With scalar-relativistic r2SCAN, we obtain for an isolated pair of neutral Cl and Cr atoms (lowest electronic state found, spin-unrestricted) a spin-squared expectation value ⟨S²⟩ at 1.1 Å of 8.75, a spin-squared expectation value ⟨S²⟩ at 1.2 Å of 8.76, a spin-squared expectation value ⟨S²⟩ at 1.3 Å of 8.76, a spin-squared expectation value ⟨S²⟩ at 1.4 Å of 8.76, a spin-squared expectation value ⟨S²⟩ at 1.5 Å of 8.77 and a spin-squared expectation value ⟨S²⟩ at 1.6 Å of 8.77.

Calculations on cleavage of fluorine from surface-bound SiClF, with SiCl and F both staying adsorbed, on CoSi2(111) terminated by silicon with harmonic transition-state theory on optB88-vdW//rev-vdW-DF2 (remark: the same calculation in rev-vdW-DF2 missed its lab check on barriers) yield a log10 of the forward rate constant in s⁻¹ at 200 °C of 3.0, a log10 of the forward rate constant in s⁻¹ at 300 °C of 4.7, a log10 of the forward rate constant in s⁻¹ at 400 °C of 5.9 and a log10 of the reverse rate constant in s⁻¹ at 300 °C, per site at unit coverages of 7.5.

With one-shot HSE06 on r2SCAN+rVV10 orbitals and geometries, we obtain for a free-standing (110) film of 8 cation layers cut from monoclinic (P21/c) HfO2 (at -3% biaxial strain, bare) (remark: not checked against measurements) a γ_surf (mean of both faces, relative to the equally strained crystal) of 1.7 J/m^2, a total energy referenced to the zero-strain bulk monoclinic phase (space group P21/c) of 549.1 meV per cation and an energy of the bulk counterpart under the same strain above the strain-free bulk P21/c phase of 87.1 meV per cation.

With PBEsol + Boltzmann transport with a constant mean free path, we obtain for HfI3 (P63/mcm) (r2SCAN structure) (remark: the same calculation in r2SCAN missed its lab check; without dispersion, so weakly bound layers or chains may lie too far apart; so anisotropic that a polycrystal's value can lie far from the mean) an ordinary low-field Hall coefficient R_H for B ∥ a at 295 K (negative for electrons) of -14.5 ×10⁻¹⁰ m³/C, an ordinary weak-field Hall coefficient at 295 K with the field along the c axis (negative for electron-like carriers) of -73.3 ×10⁻¹⁰ m³/C and a direction-averaged initial slope dρ_H/dB of the ordinary Hall resistivity at 295 K (negative if electron-like) of -34.1 ×10⁻¹⁰ m³/C.